{"formula": "NiTa8C4S8", "sg": "P-3m1", "xc": "r²SCAN", "density [g/cm³]": 9.18, "energy above competing phases [meV/atom]": 38, "cohesive energy [eV/atom]": 6.82, "states at Fermi level [per eV per atom]": 0.26}
{"formula": "Zr3SnO8", "sg": "P-43m", "case": "(211) face", "xc": "r2SCAN+rVV10", "surface energy [J/m2]": 1.6}
{"formula": "rock-salt scandium nitride", "sg": "Fm-3m", "xc": "r²SCAN", "share of the positive part of the expansion at 300 K that modes with a negative Grüneisen parameter cancel, by r2SCAN [%]": 0.00, "mean linear thermal expansion at 300 K in the full quasi-harmonic approximation by r2SCAN [10⁻⁶/K]": 8.2, "thermal pressure coefficient from 300 to 1000 K by r2SCAN [MPa/K]": 5.84, "expt.": "linear thermal expansion coefficient 8.1 10⁻⁶/K (Debye-Scherrer X-ray diffraction)"}
{"formula": "RuRh2", "sg": "I4/mmm", "xc": "r2SCAN, with independent particles", "film's extinction coefficient k at 193 nm": 2.21, "film's refractive index n at 193 nm": 0.72, "thickness for an optical density of 3 at 193 nm [nm]": 52}